Simulation summary

Within PET-OMat-S (machine-learned potential), GeSi2C2Sn [#156] (remark: doubtful: it includes the strain energy of another functional's geometry) is found to have an E_f of 0.09 eV per atom. Y2AgO4 [#139] was studied in r2SCAN (remark: doubtful), where its DOS within ~0.2 eV of E_F equals 0.072 states/eV per atom. PtZnO2 [#129] (-0.75% (001) biaxial strain) was studied in SCAN, where its hole conductivity effective mass (directional harmonic mean) equals 1.461 m_0. Within LDA, SbVS4 [#194] (NM calculation) is found to have a computed bandgap energy of 0.00 eV. CuCo6Ni5 [#156] was studied in EAM (force field), where its lowest zone-center optical phonon frequency (negative if imaginary) equals 33.99 cm^-1. RhCo [#187] (-1.2% (10-10) biaxial strain) was studied in vdW-DF, where its DOS within ~0.2 eV of E_F equals 1.129 states/eV per atom, its average electron speed at the Fermi level equals 3.549 10⁵ m/s, its DOS spin polarization near E_F equals -27.57 %, its maximum site-projected spin moment equals 1.914 Bohr magnetons, its strain energy E_s equals 4.789 meV per atom and its average of the two in-plane principal stresses (tension taken as positive) equals -4.593 GPa. InGaAl2O6 [#146] was studied in PBE (remark: doubtful), where its hole conductivity effective mass (directional harmonic mean) equals 2.027 m_0. ordered InP0.75As0.25 [#160] (+1% (0001) biaxial strain) was studied in PBEsol, where its lattice strain perpendicular to the (0001) planes equals -0.596 %. NiAu [P-6m2] was studied in PBEsol, where its E_f equals 0.21 eV per atom. Within LDA, MoWO5 [#38] is found to have a calculated density of 6.621 g/cm3, an average distance from each atom to its closest neighbor of 1.889 Å, a cell length a of 3.767 Å, a lattice parameter b of 3.716 Å, a lattice parameter c of 12.89 Å and a mean Mo-site bond distance (CN = 6) of 1.953 Å. Within PBE, Sn2PbS3 [#164] is found to have a calculated density of 5.815 g/cm3, an average distance from each atom to its closest neighbor of 2.941 Å, a cell length a of 4.176 Å, a lattice parameter c of 10.22 Å and a mean Pb-site bond distance (CN = 6) of 2.993 Å. Within HSE06@PBE, MgBrI [P3m1] (+1.6% uniaxial strain along [11-20], other dimensions held) is found to have a computed minimum vertical band gap of 4.154 eV. Within SevenNet-0 (machine-learned potential), Zr6FeTe2 [P-62m] is found to have an E_f of -0.55 eV per atom. Within PET-MAD-S 1.6 (machine-learned potential), Mg2TiSiO6 [#146] is found to have a V/N of 9.4 Å^3/atom. Rb2TeCl3I3 [R3m] was studied in SevenNet-0 (machine-learned potential), where its E_f equals -1.14 eV per atom. Within r2SCAN, SnSi2 [#119] (+1.6% (110) biaxial strain) is found to have a lowest zone-center optical phonon frequency (negative if imaginary) of 70.59 cm^-1. Within MACE-MPA-0+D3(BJ) (machine-learned potential), TiSn3Se8 [#164] (uniaxial strain ∥ [1-100]: -1%) is found to have a strain energy E_s of 0.666 meV per atom and an applied uniaxial stress (σ > 0 for tension) of -0.864 GPa. W3ReS8 [#25] was studied in GFN1-xTB (tight binding) (remark: doubtful: it relaxed to a cell whose proportions differ from the given one's by over 8%), where its V/N equals 17.2 Å^3/atom. An atomically thin sheet of ordered Mo0.25W0.75Se2 was studied in HSE06@PBE, where its EA equals 3.35 eV. Within PBE, Li3AgCl3Br [I4mm] (-2% uniaxial strain along [110]) (remark: doubtful) is found to have a longest Cl bond length in the first coordination shell of 2.985 Å. Ga5AlN4P2 [Cm] was studied in PBE, where its E_f equals -0.37 eV per atom. HfSiSe [P4/nmm] (-2% biaxial strain in the (001) plane) was studied in r2SCAN (remark: doubtful: it relaxed to a cell whose proportions differ from the given one's by over 8%), where its strain energy E_s equals -5.963 meV per atom and its average of the two in-plane principal stresses (tension taken as positive) equals 0.363 GPa. Within PET-OMat-S+D3(BJ) (machine-learned potential), BaMg2P2 [#164] is found to have an E_f of -0.95 eV per atom. Within PET-OMAD-S (machine-learned potential), ordered Hf0.25Zr0.75N [#164] (P-3m1 chemical order, 12% hetero-pairs) is found to have a V/N of 11.6 Å^3/atom.